Calculations on a 5-layer stack of WSe2 in AbA CaC BcB CaC AcA stacking (bottom-up stacking notation, uppercase anions) with HSE06 on r2SCAN+rVV10 geometries (remark: not checked against measurements) yield a valence band maximum relative to the vacuum above (at Γ) of -5.253 eV, a share of the valence band maximum on layer 1 from the bottom of 9 %, a share of the valence band maximum on layer 2 from the bottom of 29 %, a share of the valence band maximum on layer 3 from the bottom of 33 %, a share of the valence band maximum on layer 4 from the bottom of 24 % and a share of the valence band maximum on layer 5 from the bottom of 6 %. Calculations on a 4-layer stack of BN in Ab Ba Ac Ca stacking (bottom-up stacking notation, uppercase anions) with optB86b-vdW (remark: not checked against measurements) yield a valence band maximum relative to the vacuum above of -5.861 eV and a conduction band minimum relative to the vacuum above of -1.683 eV. Calculations on a parallel bilayer of WS2 in AbA BcB stacking (under a vertical pressure of 4 GPa, sites lettered from the bottom, anions in capitals) with rev-vdW-DF2 (remark: not checked against measurements) yield a valence band maximum relative to the vacuum above of -5.356 eV and a conduction band minimum relative to the vacuum above of -4.210 eV. With LDA, we obtain for a 5-layer stack of MoS2 in AbA CaC AbA BcB CbC stacking (bottom-up stacking notation, uppercase anions) (remark: not checked against measurements) a valence band maximum relative to the vacuum above of -5.480 eV and a conduction band minimum relative to the vacuum above of -4.693 eV.